Crystal, System, Method, Remark, Adsorption energy E_ads (negative = exothermic) [eV]
HfCp2Cl2 adsorbed on amorphous SiO2 with 4.1 F per nm², "coverage 0.69 per nm², intact", r²SCAN+rVV10, "not checked against measurements; one small patch, and a learned potential made the glass; the surface is metastable, as it has a lower form", -0.75
"benzene adsorbed on hydroxylated α-Al2O3(0001), with 15.3 bridging OH per nm²", "intact molecule, surface coverage 0.73 nm^-2", ωB97M-V//r²SCAN+rVV10, not checked against measurements, -0.53
"2,2,6,6-tetramethyl-3,5-heptanedione (enol) adsorbed on Si(100)-(2×1), with one Cl on each dimer atom", "intact molecule, surface coverage 0.42 nm^-2", r²SCAN+rVV10, not checked against measurements, -0.54
"GaEt3 adsorbed on hydroxylated monoclinic HfO2(-111), with 2.3 terminal OH and 2.3 bridging OH per nm²", "intact molecule, surface coverage 0.76 nm^-2", r²SCAN+rVV10, not checked against measurements, -1.61